{"compound": "C1b MgAgAs", "method": "HSE06", "calculated energy band gap [eV]": 0.17}